Computed values

Formula & Symmetry & System & Method & Result \\
\hline
niobium disulfide & - & nanosheet & LDA+SOC & mean density of states in a window of roughly ±0.2 eV centred on EF 0.842 states/eV per atom \\
CoAg2Cu & P2/m & (010) biaxial strain, ε = -0.8% & DFT (PBEsol) & mean density of states in a window of roughly ±0.2 eV centred on EF 0.927 states/eV per atom; average Fermi velocity 2.910 10⁵ m/s; electron spin polarization in an energy window around EF -68.98 %; largest single-site spin moment (m_max) 1.664 μ_B; E_strained − E_unstrained 1.674 meV/atom \\
SnSTe & R3m & - & rev-vdW-DF2 & mean density of states in a window of roughly ±0.2 eV centred on EF 0.642 states/eV per atom; average Fermi velocity 5.828 10⁵ m/s \\
Cr4ZnGeC2 & P-6m2 & - & DFT (PBEsol) & mean density of states in a window of roughly ±0.2 eV centred on EF 0.817 states/eV per atom \\